Simulation summary

YCu31O48 (No. 146) by r2SCAN+U -> largest atomic moment 0.91 μB, magnetisation 0.03 T
Eu6Cl3F11 (No. 6) by DFT (r2SCAN) (remark: the magnetic order is undecided) -> largest atomic moment 6.51 μB, magnetisation 1.34 T, size of the spin polarisation at Fermi level 100 %, lead of parallel spins over the best other order 0.0 meV per magnetic atom